Calculated properties

crystal & symmetry & case & theory & remark & result & observed \\
\hline
tetragonal Cs₂AuMnBr₆ & #139 & (100) surface, slab thickness = 7.7 Å & r²SCAN & - & ionization potential (IP) 6.66 eV & - \\
D019 Ti₃Al & - & point defect Sr_Ti, 1-in-18 replacement & rev-vdW-DF2 & doubtful & total spin magnetic moment of the cell 0.214 μ_B; max. atomic spin moment ms 0.030 μ_B & - \\
tetragonal Zr₃In₂Al & #123 & point defect Sn_Al, 1-in-4 replacement & r²SCAN & - & ΔE_sub 0.02 eV & - \\
monoclinic Sc₆SiSe₃S₂ & #12 & (010) surface, slab thickness = 11.2 Å & HSEsol & - & calculated electronic band gap 0.00 eV & - \\
monoclinic TiV₅ & #12 & - & GGA-PBEsol & without LO-TO splitting & highest phonon wavenumber at q = 0 (without LO–TO splitting) 250 cm-1 & - \\
monoclinic MgHf₄S₈ & #12 & point defect P_S (site 2 of 3), 1-in-16 replacement & GGA-PBEsol & - & electronic density of states near the Fermi level (within about 0.4 eV) 0.295 states/eV per atom & - \\
tetragonal YPd₆Al & #123 & - & optB88-vdW & - & electronic density of states near the Fermi level (within about 0.4 eV) 0.644 states/eV per atom & - \\
hexagonal MgRuO₃ & #182 & - & N12 & - & C33 491.3 GPa; C44 52.40 GPa; ω_max(Γ) of the simulation cell 671.6 cm-1; νH 0.286; vL (polycrystal) 6.487 km s⁻¹; shear sound speed (polycrystalline) 3.552 km s⁻¹ & - \\
Ca2Al2O5 & Ima2 & As substituting for O (site 1 of 3), 5% As & r2SCAN+rVV10 & - & total spin magnetic moment of the cell 1 μ_B; max. atomic spin moment ms 0.405 μ_B & - \\
hexagonal TaAgS₂ & #194 & (101̄0) surface, slab thickness = 8.5 Å & r²SCAN & - & surface formation energy 1.05 J/m2 & - \\
triclinic Sn₃GeRuP₄ & #1 & - & r²SCAN & - & calculated electronic band gap 0.87 eV & - \\
monoclinic HfTi₂CrC₄ & #12 & - & GGA-PBEsol & - & net magnetic moment μ 0.14 Bohr magnetons per atom & - \\
hexagonal CrN & #194 & - & PET-OMat-S (machine-learned potential) & - & formation energy from the elements -0.60 eV atom⁻¹ & CrN (Fm-3m): formation enthalpy -0.63746 eV/atom (298 K) \\
trigonal CaCuSn & #157 & neutral point defect Vac_Ca, vs. pure elements, 27 atoms/cell & GGA-PBEsol & - & ΔEf 2.55 eV & - \\
CdSnGePAs & P1 & - & HISS & - & electronic density of states near the Fermi level (within about 0.4 eV) 0.027 states/eV per atom & - \\
trigonal ordered Hf₀.₃₇₅Zr₀.₆₂₅N & #156 & point defect Ta_Zr (site 2 of 5), 6.67% Ta doping & r²SCAN & - & length of lattice vector a 3.161 Å; c lattice constant 21.86 Å; mean dopant–neighbour distance over the 6 closest atoms 2.230 Å; atomic volume change ΔΩ/Ω0 -0.608 % & - \\
hexagonal Hf₂Co₃Al & #194 & (101̄0) surface, slab thickness = 13.0 Å & HSE & - & calculated electronic band gap 0.00 eV & - \\
cotunnite PbCl₂ & #62 & (100) surface, slab thickness = 7.7 Å & r²SCAN & - & surface formation energy 0.18 J/m2 & - \\
monoclinic Ga₆AlP₃As₄ & #8 & point defect Cd_Ga (site 3 of 6), 1-in-18 replacement & SCAN+rVV10 & doubtful: it includes the strain energy of another functional's geometry & ΔE_sub 1.34 eV & - \\
AuCu2GeTe4 & I-42m & neutral Ge interstitial, 32-atom cell, from the pure elements & DFT-LDA & doubtful: it includes the strain energy of another functional's geometry & ΔEf 0.21 eV & - \\
rhombohedral ScAl₂GaO₆ & #146 & - & vdW-DF & - & atomic volume 10.2 Å³/atom & - \\
monoclinic Ba₆Mn₆Zn₆Se₁₇S & #8 & - & r2SCAN+rVV10 & not the ground state & calculated maximum gap around the Fermi energy 1.354 eV; calculated ε(lowest unoccupied) − ε(highest occupied) 1.354 eV & - \\
monoclinic Ir₂Sb₂TeS & #4 & - & r²SCAN & - & electron effective mass 0.47 mₑ & - \\
Sr6ZrO8 & Fm-3m & - & SOGGA11 & - & bulk elastic modulus 72 GPa & - \\
BaSr2La4O9 & R3 & - & r²SCAN & - & atomic volume 18.9 Å³/atom & - \\
tetragonal ordered In₀.₅Al₀.₅S & #140 & neutral point defect Vac_S, supercell of 32 atoms & MVS & - & electronic density of states near the Fermi level (within about 0.4 eV) 0.009 states/eV per atom & - \\
CuAlTe2 & I-42d & - & r²SCAN & - & length of lattice vector a 6.046 Å; c lattice constant 11.99 Å & a = 5.976, c = 11.8 Å (chalcopyrite, 298 K) \\
hexagonal SrAl₂As₂ & #194 & (112̄0) surface, slab thickness = 4.0 Å & HSE & - & calculated electronic band gap 1.26 eV & - \\
tetragonal ordered MoGe₀.₅Si₁.₅ & #99 & (110) surface, slab thickness = 9.1 Å & LDA (VWN) & - & calculated electronic band gap 0.00 eV & - \\
orthorhombic Na₃Ba₂SrAsSb₂ & #38 & - & MS0 & - & formation energy from the elements -0.92 eV atom⁻¹ & - \\
tetragonal LaAuO & #129 & (101) surface, slab thickness = 10.6 Å & r²SCAN & - & ionization potential (IP) 4.23 eV & - \\
tetragonal Li₂BeGeSe₄ & #82 & - & MACE-MPA-0+D3(BJ) (machine-learned potential) & - & formation energy from the elements -0.82 eV atom⁻¹ & - \\